Simulation summary

LAK predicts that tetragonal molybdenum tungsten boride (MoWB2) in I41md, #109 (same cell size and shape as MoCrB2) has an electronic density of states near the Fermi level (within about 0.2 eV) of 0.266 states/eV per atom.

LDA predicts that hexagonal tungsten molybdenum telluride (W3MoTe8) in P-6m2, #187 has an electron band mass of 0.47 m₀.

HSE06 predicts that KScZr2O6 in P4/mmm has a calculated band gap of 3.1 eV.

PBE predicts that tetragonal hafnium oxide (HfO2) in P42/mnm, #136 (same cell size and shape as IrO2) has an average nearest-neighbor distance of 1.961 angstrom and an avg. NN distance at the Hf site (6 neighbors) of 1.996 angstrom.

PET-OMat-S (machine-learned potential) predicts that TaW2O8 in Amm2 (+0.8% uniaxial strain along [010]) has a total energy per atom referenced to zero strain of 0.877 meV/atom and a uniaxial tensile stress (negative in compression) of 2.801 GPa.

PBEsol gives monoclinic lanthanum scandium gallium oxide (La2ScGaO6) in P21/c, #14 a crystal density of 6.545 g/cm3, an average nearest-neighbor distance of 2.081 angstrom, a cell length a of 5.568 angstrom, a b of 5.630 angstrom, a c of 9.651 angstrom and a conventional unit-cell parameter β of 125.0 degrees.

r2SCAN predicts that ZrTi3Si8 in Amm2 has a longest Ti bond length in the first coordination shell of 2.961 angstrom.

MACE-MPA-0 (machine-learned potential) gives orthorhombic yttrium gallium nitride (YGa2N3) in Cmcm, #63 (remark: without LO-TO splitting) a top zone-centre optical mode of 660 1/cm.

PBE predicts that orthorhombic CsSnClI2 in Pmmm, #47 (-0.5% uniaxial deformation along [010]) has an electron band mass of 0.79 m₀.

PBEsol gives Li8PbO6 in R-3 (+4.5% shear strain between [1-100] and [0001]) a static relative permittivity of 12.

PBEsol gives monoclinic Si3GeO8 in Cm, #8 a crystal density of 4.327 g/cm3, an average nearest-neighbor distance of 1.776 angstrom, a cell length a of 9.346 angstrom, a b of 3.555 angstrom, a c of 7.109 angstrom and a conventional unit-cell parameter β of 112.2 degrees.

PBE gives Fe4Co3Ni in Im-3m (+2% uniaxial strain along [111]) a magnetization M of 2.1 μB/atom.

MACE-MPA-0 (machine-learned potential) predicts that rhombohedral HfZrNO in R3m, #160 has a Hill shear modulus of 70.24 GPa, a modulus of elasticity (Hill average) of 190.3 GPa, an elastic constant C11 of 310.7 GPa, an elastic constant C12 of 171.3 GPa, an elastic constant C13 of 165.8 GPa and an elastic constant C33 of 342.5 GPa.

PET-MAD-S 1.6 (machine-learned potential) gives monoclinic K2BiSbTe4 in C2/m, #12 a Hill shear modulus of 13.73 GPa, a modulus of elasticity (Hill average) of 34.87 GPa, a Hill-averaged Poisson ratio of 0.270, an isotropic aggregate V_P of 2.894 km/s, a transverse elastic wave velocity in the polycrystal of 1.625 km/s and a Debye temperature from elastic constants of 162.0 K.

PBE predicts that tetragonal samarium nickel boride (SmNiB4) in I4/mmm, #139 has an E_form of -0.6 eV atom⁻¹.

AM05 predicts that orthorhombic tantalum oxide (Ta2O5) in Pmmn, #59 (remark: doubtful: it includes the strain energy of another functional's geometry) has an E_form of -2.9 eV atom⁻¹. When Ta2O5 (phase not stated) is measured, the formation enthalpy is -2027 kJ/mol.